- ordered Ge₀.₅Si₀.₅ (Fm3̄m, No. 225): GFN1-xTB (tight binding) isotropic shear modulus μ (Hill approximation) 42.11 GPa, isotropic Young's modulus in the Voigt–Reuss–Hill (VRH) scheme 111.9 GPa, second-order elastic constant C11 189.5 GPa, second-order elastic constant C12 68.41 GPa, second-order elastic constant C44 32.90 GPa, VRH Poisson's ratio 0.329
- Ba₂NbSnO₆ (P4/mmm, No. 123): MACE-MPA-0 (machine-learned potential) isotropic shear modulus μ (Hill approximation) 74.50 GPa, isotropic Young's modulus in the Voigt–Reuss–Hill (VRH) scheme 181.9 GPa, VRH Poisson's ratio 0.221, longitudinal sound velocity vl (polycrystalline) 5.635 km s⁻¹, isotropic aggregate VS 3.374 km s⁻¹, Debye temperature from elastic constants 452.9 K
- La₃ScAg₄ (Im3̄m, No. 229): PET-OMat-S (machine-learned potential) isotropic shear modulus μ (Hill approximation) 19.29 GPa, isotropic Young's modulus in the Voigt–Reuss–Hill (VRH) scheme 51.75 GPa, second-order elastic constant C11 75.12 GPa, second-order elastic constant C12 43.80 GPa, second-order elastic constant C44 22.18 GPa
- In₂YAlN₄ (P1, No. 1): PET-OMat-S+D3(BJ) (machine-learned potential) isotropic shear modulus μ (Hill approximation) 51.03 GPa, isotropic Young's modulus in the Voigt–Reuss–Hill (VRH) scheme 136.0 GPa, highest Gamma-point phonon wavenumber of the calculated cell 657.0 cm⁻¹, ΔE relative to the I4̄ configuration -4.734 meV per atom, VRH Poisson's ratio 0.332, longitudinal sound velocity vl (polycrystalline) 5.992 km s⁻¹
- Co₄HfZrSi₄ (Cmmm, No. 65): PET-OMat-S (machine-learned potential) isotropic shear modulus μ (Hill approximation) 99.05 GPa, isotropic Young's modulus in the Voigt–Reuss–Hill (VRH) scheme 251.1 GPa, VRH Poisson's ratio 0.267, longitudinal sound velocity vl (polycrystalline) 6.397 km s⁻¹, isotropic aggregate VS 3.605 km s⁻¹, Debye temperature from elastic constants 501.9 K
- TiHf₂O₆ (C222, No. 21): PBEsol isotropic shear modulus μ (Hill approximation) 8.92 GPa, isotropic Young's modulus in the Voigt–Reuss–Hill (VRH) scheme 25.75 GPa, VRH Poisson's ratio 0.443, longitudinal sound velocity vl (polycrystalline) 4.619 km s⁻¹, isotropic aggregate VS 1.482 km s⁻¹
- CdHg₅Te₆ (Pm, No. 6): PBE (remark: doubtful) isotropic shear modulus μ (Hill approximation) 9.91 GPa, isotropic Young's modulus in the Voigt–Reuss–Hill (VRH) scheme 27.11 GPa, VRH Poisson's ratio 0.368, longitudinal sound velocity vl (polycrystalline) 2.588 km s⁻¹, isotropic aggregate VS 1.182 km s⁻¹, Debye temperature from elastic constants 119.3 K
- ordered Ge₀.₅Si₀.₅O₂ (I4̄, No. 82): MACE-MPA-0+D3(BJ) (machine-learned potential) isotropic shear modulus μ (Hill approximation) 23.21 GPa, isotropic Young's modulus in the Voigt–Reuss–Hill (VRH) scheme 53.83 GPa, second-order elastic constant C11 66.70 GPa, second-order elastic constant C12 -17.98 GPa, second-order elastic constant C13 22.21 GPa, second-order elastic constant C33 69.42 GPa
- PbMgS2 (R-3m): MACE-MPA-0 (machine-learned potential) isotropic shear modulus μ (Hill approximation) 31.78 GPa, isotropic Young's modulus in the Voigt–Reuss–Hill (VRH) scheme 80.96 GPa, second-order elastic constant C11 92.99 GPa, second-order elastic constant C12 39.50 GPa, second-order elastic constant C13 40.47 GPa, second-order elastic constant C33 111.7 GPa
- Zn₃SeTe₂ (P3m1, No. 156): Stillinger-Weber (force field) isotropic shear modulus μ (Hill approximation) 26.58 GPa, isotropic Young's modulus in the Voigt–Reuss–Hill (VRH) scheme 70.39 GPa, second-order elastic constant C11 113.0 GPa, second-order elastic constant C12 54.64 GPa, second-order elastic constant C13 42.86 GPa, second-order elastic constant C33 96.87 GPa
- Cd3SSe2 (P-3m1): MACE-MPA-0 (machine-learned potential) isotropic shear modulus μ (Hill approximation) 27.33 GPa, isotropic Young's modulus in the Voigt–Reuss–Hill (VRH) scheme 71.40 GPa, second-order elastic constant C11 95.96 GPa, second-order elastic constant C12 42.74 GPa, second-order elastic constant C13 44.66 GPa, second-order elastic constant C33 96.66 GPa
- ordered MgS₀.₅Se₀.₅ (P4̄m2, No. 115): PBE isotropic shear modulus μ (Hill approximation) 17.98 GPa, isotropic Young's modulus in the Voigt–Reuss–Hill (VRH) scheme 48.20 GPa, second-order elastic constant C11 80.57 GPa, second-order elastic constant C12 27.20 GPa, second-order elastic constant C13 43.57 GPa
- KHgSb (P6₃/mmc, No. 194): PBE+D3(BJ) (remark: doubtful: it relaxed to a cell whose proportions differ from the given one's by over 8%) isotropic shear modulus μ (Hill approximation) 19.99 GPa, isotropic Young's modulus in the Voigt–Reuss–Hill (VRH) scheme 49.02 GPa, second-order elastic constant C11 94.17 GPa, second-order elastic constant C12 37.27 GPa, second-order elastic constant C13 15.97 GPa, second-order elastic constant C33 21.43 GPa
- AlBNP (P3m1, No. 156): r2SCAN isotropic shear modulus μ (Hill approximation) 127.5 GPa, isotropic Young's modulus in the Voigt–Reuss–Hill (VRH) scheme 308.4 GPa, second-order elastic constant C11 393.7 GPa, second-order elastic constant C12 83.45 GPa, second-order elastic constant C13 57.92 GPa
- S (P3221): r2SCAN isotropic shear modulus μ (Hill approximation) 6.48 GPa, isotropic Young's modulus in the Voigt–Reuss–Hill (VRH) scheme 16.44 GPa, second-order elastic constant C11 7.89 GPa, second-order elastic constant C12 2.96 GPa, second-order elastic constant C13 5.47 GPa; vs lab value: S (Fddd): Young's modulus = 19.5 GPa; S (amorphous, glassy): shear modulus = 2.1 GPa (273 K)
- cubic perovskite cesium zinc trifluoride: PET-MAD-S 1.6 (machine-learned potential) isotropic shear modulus μ (Hill approximation) 35.45 GPa, isotropic Young's modulus in the Voigt–Reuss–Hill (VRH) scheme 92.03 GPa, second-order elastic constant C11 107.0 GPa, second-order elastic constant C12 60.35 GPa, second-order elastic constant C44 46.91 GPa, VRH Poisson's ratio 0.298
- B2 MgAu: PET-MAD-S 1.6 (machine-learned potential) isotropic shear modulus μ (Hill approximation) 29.06 GPa, isotropic Young's modulus in the Voigt–Reuss–Hill (VRH) scheme 77.34 GPa, second-order elastic constant C11 92.19 GPa, second-order elastic constant C12 68.06 GPa, second-order elastic constant C44 51.61 GPa, VRH Poisson's ratio 0.331
- TaNbC (P2₁/m, No. 11): PET-OMat-S (machine-learned potential) isotropic shear modulus μ (Hill approximation) 99.52 GPa, isotropic Young's modulus in the Voigt–Reuss–Hill (VRH) scheme 259.6 GPa, highest Gamma-point phonon wavenumber of the calculated cell 663.6 cm⁻¹, ΔE relative to the Pm configuration 1.403 meV per atom
- Ga₆AlP₂As₅ (Cm, No. 8): GFN1-xTB (tight binding) isotropic shear modulus μ (Hill approximation) 29.97 GPa, isotropic Young's modulus in the Voigt–Reuss–Hill (VRH) scheme 76.62 GPa, VRH Poisson's ratio 0.279, empirically predicted hardness HV 4.525 GPa, longitudinal sound velocity vl (polycrystalline) 4.656 km s⁻¹, isotropic aggregate VS 2.580 km s⁻¹
- Hf3NiSi4 (Pm): PET-OMat-S (machine-learned potential) isotropic shear modulus μ (Hill approximation) 49.51 GPa, isotropic Young's modulus in the Voigt–Reuss–Hill (VRH) scheme 130.2 GPa
- B2 W₀.₅Mo₀.₅, initialized in the CsCl-type phase: EAM (force field) isotropic shear modulus μ (Hill approximation) 137.4 GPa, isotropic Young's modulus in the Voigt–Reuss–Hill (VRH) scheme 356.9 GPa, second-order elastic constant C11 488.1 GPa, second-order elastic constant C12 199.1 GPa, second-order elastic constant C44 132.9 GPa
- In₂NP (P4̄m2, No. 115): MACE-MPA-0 (machine-learned potential) isotropic shear modulus μ (Hill approximation) 26.40 GPa, isotropic Young's modulus in the Voigt–Reuss–Hill (VRH) scheme 71.07 GPa, second-order elastic constant C11 123.6 GPa, second-order elastic constant C12 48.66 GPa, second-order elastic constant C13 64.65 GPa, second-order elastic constant C33 91.89 GPa
- Ta₂CuAl (Pmmm, No. 47): PET-OMat-S (machine-learned potential) isotropic shear modulus μ (Hill approximation) 54.70 GPa, isotropic Young's modulus in the Voigt–Reuss–Hill (VRH) scheme 147.6 GPa, VRH Poisson's ratio 0.349, longitudinal sound velocity vl (polycrystalline) 4.474 km s⁻¹, isotropic aggregate VS 2.154 km s⁻¹, Debye temperature from elastic constants 286.5 K
- cubic titanium dioxide (Fm3̄m, No. 225): LDA isotropic shear modulus μ (Hill approximation) 92.54 GPa, isotropic Young's modulus in the Voigt–Reuss–Hill (VRH) scheme 250.9 GPa, second-order elastic constant C11 664.7 GPa, second-order elastic constant C12 101.9 GPa, second-order elastic constant C44 33.85 GPa; vs lab value: TiO2 (phase not stated): shear modulus = 111.5 GPa (ceramic, pore-free); TiO2 (rutile, P42/mnm): Young's modulus = 290 GPa